{"compound": "amorphous HfO2 with 6.7 OH per nm²", "system": "surface O atom (bonded to H and Hf, and to Sn of the adsorbate; donating an H bond to O; 1.7 Å below the adsorbate-free surface's top heavy atom; one of 2 alike) beside reacted Sn(NMe2)4 (turned into C8H25N4Sn (with H from the slab, on Hf and O)), coverage 0.84 per nm²", "method": "r²SCAN on r²SCAN+rVV10 geometries", "remark": "one small patch, and a learned potential made the glass; other products may be lower", "Bader charge of O (ground state) [e]": -1.34, "Bader charge of O (with the core hole, counting its charge) [e]": -1.01, "range of the initial-state O 1s shifts over the like atoms (highest less lowest) [eV]": 0.06}
{"compound": "alpha-quartz SiO2", "space_group": "P3221", "system": "C on O's site next to C on Si's site, charge 0", "method": "r2SCAN meta-GGA", "Bader charge of O (one atom 3.2 Å from the defect's centre) [e]": -1.61, "Bader charge of O (one atom 3.3 Å from the defect's centre) [e]": -1.61, "Bader charge of Si (one atom 3.4 Å from the defect's centre) [e]": 3.22, "Bader charge of Si (one atom 3.6 Å from the defect's centre) [e]": 3.23, "Bader charge of O (one atom 3.7 Å from the defect's centre) [e]": -1.62, "Bader charge of Si (one atom 4.0 Å from the defect's centre) [e]": 3.24}
{"compound": "corundum (Al2O3)", "system": "C(O)–C(Al), net charge -3 e", "method": "r2SCAN meta-GGA", "Bader charge of O (one atom 2.3 Å from the defect's centre) [e]": -1.61, "Bader charge of O (one atom 2.4 Å from the defect's centre) [e]": -1.61, "Bader charge of Al (one atom 2.4 Å from the defect's centre) [e]": 2.49, "Bader charge of Al (one atom 2.5 Å from the defect's centre) [e]": 2.48, "Bader charge of Al (one atom 2.6 Å from the defect's centre) [e]": 2.49, "Bader charge of O (mean over 2 atoms 2.6 Å from the defect's centre) [e]": -1.64}
{"compound": "ZnGaInO4", "space_group": "#10", "system": "Al(Zn) defect, row-ordered Ga/Zn, charge state +1", "method": "r2SCAN meta-GGA", "Bader charge of O (mean over 4 atoms 1.8 Å from the defect's centre) [e]": -1.44, "Bader charge of O (one atom 2.2 Å from the defect's centre) [e]": -1.34, "Bader charge of Ga (mean over 6 atoms 3.3 Å from the defect's centre) [e]": 1.93, "Bader charge of Zn (mean over 3 atoms 3.3 Å from the defect's centre) [e]": 1.33, "Bader charge of In (one atom 3.5 Å from the defect's centre) [e]": 1.94, "Bader charge of O (mean over 2 atoms 3.9 Å from the defect's centre) [e]": -1.30}
{"compound": "monoclinic ZrO2", "system": "N(O)–Ge(Zr), net charge -1, at the O lattice position having 4 Zr atoms 2.15 to 2.27 Å away", "method": "r2SCAN meta-GGA", "Bader charge of O (one atom 2.2 Å from the defect's centre) [e]": -1.32, "Bader charge of O (mean over 2 atoms 2.4 Å from the defect's centre) [e]": -1.32, "Bader charge of O (one atom 2.6 Å from the defect's centre) [e]": -1.31, "Bader charge of Zr (one atom 2.8 Å from the defect's centre) [e]": 2.63, "Bader charge of O (one atom 2.8 Å from the defect's centre) [e]": -1.29, "Bader charge of Zr (one atom 2.9 Å from the defect's centre) [e]": 2.63}
{"compound": "Ru(0001) surface with a monolayer of hydrogen adsorbed at fcc hollow sites", "system": "O atom (in HO4Ru; bonded to Ru, and to 3 Ru of the surface) of reacted RuO4 (turned into HO4Ru (with H from the slab, on Ru)), surface coverage 0.99 nm⁻²", "method": "r²SCAN on r²SCAN+rVV10 geometries", "remark": "other products may be lower", "Bader charge of O (ground state) [e]": -0.91, "Bader charge of O (with the core hole, counting its charge) [e]": -0.66, "adsorbate's gain of Bader electrons with the core hole (which overstates the charge transfer)": 0.79}
{"compound": "p(2×2) asymmetric-dimer reconstruction of clean Ge(100)", "system": "O atom (in O2; bonded to O, and to Ge of the surface; one of 2 alike) of reacted O3 (split into O (on Ge) and O2 (on Ge)), surface coverage 0.78 nm⁻²", "method": "r²SCAN on r²SCAN+rVV10 geometries", "remark": "other products may be lower", "Bader charge of O (ground state) [e]": -0.64}
{"compound": "MgO", "system": "H(i)–B(Mg), charge 0, atom: O with 1 B at 1.56 Å and 5 Mg at 2.07 to 2.32 Å, 1.6 Å from the defect", "method": "r2SCAN meta-GGA", "Bader charge of O (ground state) [e]": -1.66, "change in the Bader charge of O (from the perfect crystal) [e]": 0.01}
{"compound": "ordered Hf0.5Zr0.5O2", "space_group": "#7", "system": "O(i)–O(i), polar orthorhombic phase, alternating Hf and Zr (001) layers, charge state +2, one O site coordinated by 2 Hf (2.04–2.13 Å) and 1 Zr (2.17 Å), the other by 2 Zr (2.04–2.16 Å) and 1 Hf (2.13 Å)", "method": "r2SCAN meta-GGA", "Bader charge of O (one atom 1.3 Å from the defect's centre) [e]": -0.66, "Bader charge of O (one atom 1.5 Å from the defect's centre) [e]": -0.67, "Bader charge of O (one atom 1.8 Å from the defect's centre) [e]": -0.72, "Bader charge of Hf (one atom 2.3 Å from the defect's centre) [e]": 2.62, "Bader charge of Zr (one atom 2.3 Å from the defect's centre) [e]": 2.66, "Bader charge of Hf (one atom 2.4 Å from the defect's centre) [e]": 2.63}
{"compound": "bare, unpassivated (110) NiAl", "system": "O atom (bonded to C and Si) of intact adsorbed Si(OEt)4, surface coverage 1.08 nm⁻²", "method": "r²SCAN on r²SCAN+rVV10 geometries", "remark": "partly dissociated, with a bond stretched by over 18%; the hole is probably overscreened in this small cell", "Bader charge of O (with the core hole, counting its charge) [e]": -0.80, "adsorbate's gain of Bader electrons with the core hole (which overstates the charge transfer)": 0.58}
{"compound": "bixbyite In2O3", "space_group": "Ia-3", "system": "As on O's site, charge +1, atom: O with 1 As at 1.88 Å and 2 In at 2.20 to 2.21 Å, 1.9 Å from the defect", "method": "r2SCAN meta-GGA", "Bader charge of O (ground state) [e]": -1.22, "change in the Bader charge of O (from the perfect crystal) [e]": 0.07}
{"compound": "monoclinic Ga2O3", "system": "O(i)–Sn(Ga), charge -1, on the O site with 3 Ga at 1.84 to 1.94 Å and the Ga site with 6 O at 1.94 to 2.07 Å, atom: O with 2 Ga at 1.95 to 2.00 Å, 1 Sn at 2.07 Å and 3 O at 2.36 to 2.54 Å, part of the defect", "method": "r2SCAN meta-GGA", "Bader charge of O (ground state) [e]": -1.31}